Simulation summary

Formula	Symmetry	Case	Theory	Remark	Isotropic ¹³C hyperfine coupling a [MHz]	Axial ¹³C hyperfine coupling b (A∥ = a + 2b) [MHz]	Net spin on the atom (in its Voronoi cell) [electrons]
3C-SiC	F4̄3m, no. 216	interstitial hydrogen complexed with a silicon-site vacancy, 3C polytype, charge 0, spin 3/2, about C3v symmetry, nucleus: C with 4 Si at 1.88 to 1.89 Å, 2.91 Å from the atom with the most spin, mean of 6 alike	DD-PBE0 on HSE06 geometries	a state with opposed spins is lower; not HSE06's ground state	5.73	1.62	0.043